Within r2SCAN+rVV10, C6H18AsO6P3S6 in P-1 is found to have an average volume of carbon atoms by Bader partitioning of 9.3 Å3, an average volume of hydrogen atoms by Bader partitioning of 6.8 Å3, an average volume of arsenic atoms by Bader partitioning of 16.4 Å3, an average volume of phosphorus atoms by Bader partitioning of 6.0 Å3, an average volume of oxygen atoms by Bader partitioning of 14.4 Å3 and an average volume of sulfur atoms by Bader partitioning of 31.5 Å3.
Ag₅CdCl₁₂ in P1̄, no. 2 was studied in r2SCAN+rVV10, where its average volume of silver atoms by Bader partitioning equals 17.0 Å3, its average volume of cadmium atoms by Bader partitioning equals 15.9 Å3 and its average volume of chlorine atoms by Bader partitioning equals 27.7 Å3.
Within r²SCAN, ordered Hf₀.₅Ti₂.₅In in I4/mmm, no. 139 is found to have an average volume of hafnium atoms by Bader partitioning of 23.3 Å3, an average volume of titanium atoms by Bader partitioning of 15.3 Å3 and an average volume of indium atoms by Bader partitioning of 25.8 Å3.
Cs₂MgF₄ in I4/mmm, no. 139 was studied in r²SCAN, where its average volume of cesium atoms by Bader partitioning equals 32.4 Å3, its average volume of magnesium atoms by Bader partitioning equals 4.7 Å3 and its average volume of fluorine atoms by Bader partitioning equals 14.8 Å3.
TiNb₂Ga₂ in P4/mbm, no. 127 was studied in r²SCAN, where its average volume of titanium atoms by Bader partitioning equals 12.3 Å3, its average volume of niobium atoms by Bader partitioning equals 17.4 Å3 and its average volume of gallium atoms by Bader partitioning equals 17.9 Å3.
Within r²SCAN, LuTl₃ in Pm3̄m, no. 221 is found to have an average volume of lutetium atoms by Bader partitioning of 17.8 Å3 and an average volume of thallium atoms by Bader partitioning of 28.5 Å3.
Mo₂Fe₃Ge in R3̄m, no. 166 was studied in r²SCAN, where its average volume of molybdenum atoms by Bader partitioning equals 15.5 Å3, its average volume of iron atoms by Bader partitioning equals 11.3 Å3 and its average volume of germanium atoms by Bader partitioning equals 14.3 Å3.
WFeNiIr in I4̄m2, no. 119 was studied in r²SCAN, where its average volume of tungsten atoms by Bader partitioning equals 13.5 Å3, its average volume of iron atoms by Bader partitioning equals 10.2 Å3, its average volume of nickel atoms by Bader partitioning equals 11.0 Å3 and its average volume of iridium atoms by Bader partitioning equals 17.5 Å3.
Within r²SCAN, Mn₂RhPt₅ in Pbam, no. 55 is found to have an average volume of manganese atoms by Bader partitioning of 9.6 Å3, an average volume of rhodium atoms by Bader partitioning of 14.6 Å3 and an average volume of platinum atoms by Bader partitioning of 16.8 Å3.
ordered Ta₀.₅Nb₀.₅W₀.₅Mo₁.₅ in P2₁/m, no. 11 was studied in r²SCAN, where its average volume of tantalum atoms by Bader partitioning equals 15.9 Å3, its average volume of niobium atoms by Bader partitioning equals 15.3 Å3, its average volume of tungsten atoms by Bader partitioning equals 17.5 Å3 and its average volume of molybdenum atoms by Bader partitioning equals 16.5 Å3.
TlCaCrCl6 in P-31c was studied in r2SCAN+U+rVV10, where its average volume of thallium atoms by Bader partitioning equals 32.2 Å3, its average volume of calcium atoms by Bader partitioning equals 13.2 Å3, its average volume of chromium atoms by Bader partitioning equals 9.2 Å3 and its average volume of chlorine atoms by Bader partitioning equals 32.4 Å3.
GeOSe in I2₁2₁2₁, no. 24 was studied in r²SCAN, where its average volume of germanium atoms by Bader partitioning equals 12.1 Å3, its average volume of oxygen atoms by Bader partitioning equals 17.0 Å3 and its average volume of selenium atoms by Bader partitioning equals 35.8 Å3.
Within r2SCAN+U, La₃VO₆ in Cmc2₁, no. 36 is found to have an average volume of lanthanum atoms by Bader partitioning of 18.9 Å3, an average volume of vanadium atoms by Bader partitioning of 10.3 Å3 and an average volume of oxygen atoms by Bader partitioning of 15.5 Å3.
Within r²SCAN, NbFe₄Ag in F4̄3m, no. 216 is found to have an average volume of niobium atoms by Bader partitioning of 14.8 Å3, an average volume of iron atoms by Bader partitioning of 12.4 Å3 and an average volume of silver atoms by Bader partitioning of 17.0 Å3.
Fe4Ni15As in P4/mmm was studied in r²SCAN, where its average volume of iron atoms by Bader partitioning equals 10.1 Å3, its average volume of nickel atoms by Bader partitioning equals 11.0 Å3 and its average volume of arsenic atoms by Bader partitioning equals 14.2 Å3.
Mn₃CP in Cmcm, no. 63 was studied in r²SCAN, where its average volume of manganese atoms by Bader partitioning equals 9.7 Å3, its average volume of carbon atoms by Bader partitioning equals 9.9 Å3 and its average volume of phosphorus atoms by Bader partitioning equals 16.1 Å3.
Sc₄Co₂Ag in R3̄m, no. 166 was studied in r²SCAN, where its average volume of scandium atoms by Bader partitioning equals 12.6 Å3, its average volume of cobalt atoms by Bader partitioning equals 27.1 Å3 and its average volume of silver atoms by Bader partitioning equals 23.9 Å3.
Within r2SCAN+rVV10, CmSeBr in P2₁/c, no. 14 is found to have an average Bader volume of Cm of 20.4 Å3, an average volume of selenium atoms by Bader partitioning of 32.4 Å3 and an average volume of bromine atoms by Bader partitioning of 35.3 Å3.
Within r²SCAN, FeNi2Zn in Pmmm is found to have an average volume of iron atoms by Bader partitioning of 10.7 Å3, an average volume of nickel atoms by Bader partitioning of 12.0 Å3 and an average volume of zinc atoms by Bader partitioning of 11.2 Å3.
Within r²SCAN, La₃PtZn₃ in Imm2, no. 44 is found to have an average volume of lanthanum atoms by Bader partitioning of 25.9 Å3, an average volume of platinum atoms by Bader partitioning of 27.4 Å3 and an average volume of zinc atoms by Bader partitioning of 24.0 Å3.
Within r²SCAN, CaMg₂Al in Cmcm, no. 63 is found to have an average volume of calcium atoms by Bader partitioning of 16.7 Å3, an average volume of magnesium atoms by Bader partitioning of 16.0 Å3 and an average volume of aluminum atoms by Bader partitioning of 52.1 Å3.
CsRbAgCl₃ in P2₁/m, no. 11 was studied in r2SCAN+rVV10, where its average volume of cesium atoms by Bader partitioning equals 37.7 Å3, its average volume of rubidium atoms by Bader partitioning equals 28.1 Å3, its average volume of silver atoms by Bader partitioning equals 22.1 Å3 and its average volume of chlorine atoms by Bader partitioning equals 34.9 Å3.
Within r²SCAN, VFeRuZn in F4̄3m, no. 216 is found to have an average volume of vanadium atoms by Bader partitioning of 9.8 Å3, an average volume of iron atoms by Bader partitioning of 12.4 Å3, an average volume of ruthenium atoms by Bader partitioning of 17.6 Å3 and an average volume of zinc atoms by Bader partitioning of 11.4 Å3.
Ba₂IrPdZn₆ in Fm3̄m, no. 225 was studied in r²SCAN, where its average volume of barium atoms by Bader partitioning equals 28.0 Å3, its average volume of iridium atoms by Bader partitioning equals 26.8 Å3, its average volume of palladium atoms by Bader partitioning equals 23.4 Å3 and its average volume of zinc atoms by Bader partitioning equals 21.0 Å3.
C₁₀H₈Br₂Cl₂CuN₂ in P2₁/c, no. 14 was studied in r2SCAN+rVV10, where its average volume of nitrogen atoms by Bader partitioning equals 11.5 Å3, its average volume of hydrogen atoms by Bader partitioning equals 6.4 Å3, its average volume of copper atoms by Bader partitioning equals 12.1 Å3, its average volume of carbon atoms by Bader partitioning equals 10.5 Å3, its average volume of bromine atoms by Bader partitioning equals 35.0 Å3 and its average volume of chlorine atoms by Bader partitioning equals 33.6 Å3.
Within r²SCAN, Mn₃Fe₁₃ in Amm2, no. 38 is found to have an average volume of manganese atoms by Bader partitioning of 11.8 Å3 and an average volume of iron atoms by Bader partitioning of 12.1 Å3.
NiV2Se6 in C2/m was studied in r2SCAN+rVV10, where its average volume of nickel atoms by Bader partitioning equals 12.8 Å3, its average volume of vanadium atoms by Bader partitioning equals 9.3 Å3 and its average volume of selenium atoms by Bader partitioning equals 24.5 Å3.
Within r2SCAN+rVV10, Cs₄PbSn₃Cl₁₂ in Im3̄m, no. 229 is found to have an average volume of cesium atoms by Bader partitioning of 42.4 Å3, an average volume of lead atoms by Bader partitioning of 22.6 Å3, an average volume of tin atoms by Bader partitioning of 20.7 Å3 and an average volume of chlorine atoms by Bader partitioning of 35.3 Å3.
Within r²SCAN, Er₃CuGeS₇ in P6₃, no. 173 is found to have an average volume of erbium atoms by Bader partitioning of 14.9 Å3, an average volume of copper atoms by Bader partitioning of 12.8 Å3, an average volume of germanium atoms by Bader partitioning of 11.7 Å3 and an average volume of sulfur atoms by Bader partitioning of 24.4 Å3.
Within r²SCAN, RhPdCuGa in F4̄3m, no. 216 is found to have an average volume of rhodium atoms by Bader partitioning of 16.0 Å3, an average volume of palladium atoms by Bader partitioning of 15.6 Å3, an average volume of copper atoms by Bader partitioning of 10.6 Å3 and an average volume of gallium atoms by Bader partitioning of 11.1 Å3.
K3Ce3US8 in R-3m was studied in r2SCAN+rVV10, where its average volume of potassium atoms by Bader partitioning equals 21.8 Å3, its average volume of cerium atoms by Bader partitioning equals 20.8 Å3, its average volume of uranium atoms by Bader partitioning equals 19.8 Å3 and its average volume of sulfur atoms by Bader partitioning equals 35.3 Å3.
Sb(SO₄)₂ in P3̄m1, no. 164 was studied in r2SCAN+rVV10, where its average volume of antimony atoms by Bader partitioning equals 11.4 Å3, its average volume of sulfur atoms by Bader partitioning equals 3.5 Å3 and its average volume of oxygen atoms by Bader partitioning equals 15.6 Å3.